Computed values

When YZr2Rh2Pt in I4/mmm is calculated with PET-MAD-S 1.6 (machine-learned potential) (remark: doubtful: the cell and its end members may not have kept one structure), the formation energy referenced to the P4/mmm phases of YZr$_{2}$Rh$_{3}$ and YZr$_{2}$Pt$_{3}$ is -7.728 meV/atom.

When tetragonal Pt5 Rh1 Y2 Zr4 in I4/mmm is calculated with PET-MAD-S 1.6 (machine-learned potential) (remark: doubtful: the cell and its end members may not have kept one structure), the formation energy referenced to the P4/mmm phases of YZr$_{2}$Rh$_{3}$ and YZr$_{2}$Pt$_{3}$ is -11.34 meV/atom.